{"formula": "RbIrSi", "sg": "#129", "xc": "optB86b-vdW", "magnetic moment [μB per atom]": 0.00}